Compound, Symmetry, System, Functional, Calculated band gap [eV]
monoclinic InGa5PAs5, Cm, -, r2SCAN meta-GGA, 0.9
Ga4Al2AsSb5, C2, -, r²SCANh, 1.3
orthorhombic ZrWSi, Pnma, "(001) slab, 8.2 Å thick film", MGGAC, 0.0
trigonal Pt3Cu2, P-3m1, "(10-10) slab, 9.4 Å thick film", HSE06 hybrid DFT, 0.0
tetragonal TaIr2Cu, I4/mmm, -, HSE06 hybrid DFT, 0.0
hexagonal Mn6Ge2P, P-62m, "(10-10) slab, 16.4 Å thick film", PBEsol+DMFT, 0.0
TaCu, -, "(101) film, approximately 10 Å thick, {221} in cubic notation, with aluminum replacing the outermost copper", HSE06 hybrid DFT, 0.0
orthorhombic CsRbTlBi, Imm2, -, HSE06 hybrid DFT, 0.2
WTi2VC4, -, "(11-20) film, ca. 8 Å thick, outermost titanium exchanged for hafnium", HSE06 hybrid DFT, 0.0
tetragonal LuPb2, I4/mmm, "(100) slab, 9.6 Å thick film", LDA (VWN), 0.0
Sc3GaO, -, "(110) film, about 13 Å thick (on the ordered crystal's own axes)", DFT (PBEsol), 0.0
TiRu2Ni3Al4, -, "(110) film, about 8 Å thick, with Pt for the outermost Al", HSE06 hybrid DFT, 0.0